Formula & Space group & Case & Functional & Remark & Result \\
\hline
YScAgZn & F-43m & - & PET-OMAD-S (machine-learned potential) & - & lowest optical phonon at the zone centre (negative if imaginary) 82.69 cm⁻¹ \\
Li4HgP2 & R-3m & Zn_Li (6-fold site), 1 in 16 & r²SCAN & - & calculated widest gap near the Fermi level 0.489 eV; calculated gap between filled and empty levels 0.000 eV \\
Ag2CdZn3Ga2S8 & P1 & Ge_Ga (site 2 of 2), 1 in 4 & r²SCAN & - & net spin moment of the cell 1 μB; largest spin moment on one atom 0.187 μB \\
Cu3Sn & P63/mmc & W_Cu, 1 in 18 & r²SCAN & - & lattice constant a 5.557 Å; lattice constant c 4.283 Å; mean distance from the doped site to its 12 nearest neighbours 2.739 Å; change in volume per atom 2.085 % \\
LiMnF4(110) slab & P21/c & 8.5 Å film & r²SCAN & - & electron affinity 5.45 eV \\
UNi4Zn & F-43m & In_Zn, 1 in 4 & GGA-PBEsol & - & density of states within about 0.4 eV of the Fermi level 1.508 states/eV per atom \\
MoBiF6 & R-3 & Mo_Bi[0], 32-atom cell, from the pure elements & optB88-vdW & doubtful: it includes the strain energy of another functional's geometry & defect formation energy 1.00 eV \\
Ga2Al4N3P3 & P3m1 & Cu_i[0], 48-atom cell, from the pure elements & mBEEF & doubtful: it includes the strain energy of another functional's geometry & defect formation energy 2.19 eV \\